Formula, Symmetry, Case, Functional, Remark, Result
CoPt2Cu, P4/mmm, -, DFT (r2SCAN), -, computed band gap 0.00 eV
LaRu2Ga3, P6/mmm, "gallium-site silicon (Si_Ga), 1 in 18", r²SCAN+SOC, -, density of states within about 0.4 eV of the Fermi level 0.742 states/eV per atom
Ta2Se3(110), P21/m, 8.9 Å film, hybrid DFT (HSE06), doubtful: this k-mesh is coarse for a metal, ionization potential 3.80 eV
chalcopyrite copper aluminum disulfide, I-42d, "aluminum-site platinum (Pt_Al), 1 in 8", DFT (r2SCAN), -, substitution energy 3.82 eV